First-principles data

tetragonal Ba4SbTe2F (space group I4/mmm, no. 139)
functional: PET-MAD-S 1.6+D3(BJ) (machine-learned potential)
remark: without LO-TO splitting
highest optical phonon frequency at Γ: 130 cm-1

GeSi5 (space group P-3m1), +1% uniaxial strain along [0001]
functional: r²SCAN
remark: without LO-TO splitting
highest optical phonon frequency at Γ: 508 cm-1

orthorhombic Mg2AgH5 (space group Cmcm, no. 63)
functional: PET-MAD-S 1.6 (machine-learned potential)
remark: without LO-TO splitting
highest optical phonon frequency at Γ: 1741 cm-1

WS2, isolated sheet, +0.5% biaxial strain in its plane
functional: GGA-PBEsol
remark: without LO-TO splitting
highest optical phonon frequency at Γ: 436 cm-1

tetragonal Sc2PtAl4Sn2 (space group I4/mmm, no. 139)
functional: SevenNet-0 (machine-learned potential)
remark: without LO-TO splitting
highest optical phonon frequency at Γ: 314 cm-1

tetragonal Sr2CoBiO6 (space group I4/m, no. 87)
functional: PET-OMat-S (machine-learned potential)
remark: without LO-TO splitting
highest optical phonon frequency at Γ: 505 cm-1

orthorhombic Ni5Cu7 (space group Cmmm, no. 65)
functional: SevenNet-l3i5 (machine-learned potential)
remark: without LO-TO splitting
highest optical phonon frequency at Γ: 293 cm-1

cubic Ge4Te3Se (space group Pm-3m, no. 221)
functional: GGA-PBEsol
remark: without LO-TO splitting
highest optical phonon frequency at Γ: 102 cm-1

rhombohedral ZnPbSSe (space group R3m, no. 160)
functional: PET-OMAD-S (machine-learned potential)
remark: without LO-TO splitting
highest optical phonon frequency at Γ: 214 cm-1

triclinic C12H11Cl3CoN6 (space group P-1, no. 2)
functional: rVV10
remark: without LO-TO splitting
highest optical phonon frequency at Γ: 3311 cm-1

cubic VRuFeIn (space group F-43m, no. 216)
functional: PET-OMat-S (machine-learned potential)
remark: without LO-TO splitting
highest optical phonon frequency at Γ: 228 cm-1

Ge2Te2Se (space group Cmc21)
functional: SevenNet-l3i5 (machine-learned potential)
remark: doubtful: it relaxed to a cell whose proportions differ from the given one's by over 8%; without LO-TO splitting
highest optical phonon frequency at Γ: 180 cm-1

WMoS3Se, sheet, +2% uniaxial strain in its plane, at right angles to a shortest lattice vector, other dimensions held
functional: PET-OMat-S (machine-learned potential)
remark: without LO-TO splitting
highest optical phonon frequency at Γ: 425 cm-1

orthorhombic CsGaTe2 (space group Ama2, no. 40)
functional: PET-OMAD-S (machine-learned potential)
remark: without LO-TO splitting
highest optical phonon frequency at Γ: 230 cm-1

triclinic BiSb3P4Te4 (space group P1, no. 1)
functional: DFT-LDA
remark: without LO-TO splitting
highest optical phonon frequency at Γ: 379 cm-1

rhombohedral BaGa2PbO6 (space group R-3, no. 148)
functional: N12
remark: without LO-TO splitting
highest optical phonon frequency at Γ: 545 cm-1

orthorhombic Ge13C (space group Imm2, no. 44)
functional: PET-OMAD-S (machine-learned potential)
remark: without LO-TO splitting
highest optical phonon frequency at Γ: 598 cm-1

TiNi2B4 (space group Immm)
functional: MACE-MPA-0 (machine-learned potential)
remark: without LO-TO splitting
highest optical phonon frequency at Γ: 645 cm-1

cubic YGaH6 (space group Fm-3m, no. 225)
functional: SevenNet-0 (machine-learned potential)
remark: without LO-TO splitting
highest optical phonon frequency at Γ: 1938 cm-1

Sr2SH2 (space group I4/mmm)
functional: GGA-PBEsol
remark: without LO-TO splitting
highest optical phonon frequency at Γ: 961 cm-1

cubic AgAuSn (space group F-43m, no. 216)
functional: PET-OMat-S (machine-learned potential)
remark: without LO-TO splitting
highest optical phonon frequency at Γ: 121 cm-1

tetragonal MnPt4Co5 (space group P4/m, no. 83)
functional: SevenNet-0 (machine-learned potential)
remark: without LO-TO splitting
highest optical phonon frequency at Γ: 188 cm-1

trigonal Ti3TaTl2C2 (space group P3m1, no. 156)
functional: HSE
remark: without LO-TO splitting
highest optical phonon frequency at Γ: 660 cm-1

trigonal Ga4AlBP6 (space group P3m1, no. 156)
functional: GGA-PBEsol
remark: without LO-TO splitting
highest optical phonon frequency at Γ: 716 cm-1